When Mo_Ga-doped α-Ga2O3 (R-3c) at 3.12% Ga-site occupancy (1.3×10^21 cm^-3) (without spin-orbit coupling, periodic arrangement of neutral dopant atoms, undoped bulk r2SCAN cell dimensions) is calculated with r2SCAN (remark: not checked against measurements), the mean energy of the minority-spin Mo d level in the conduction band (above the valence band edge) is 5.68 eV, the bottom of the minority-spin Mo d level in the conduction band (above the valence band edge) is 5.54 eV, the top of the minority-spin Mo d level in the conduction band (above the valence band edge) is 5.86 eV, the filling of the minority-spin Mo d level in the conduction band is 0.0 % and the share on Mo of the minority-spin Mo d level in the conduction band is 72 %.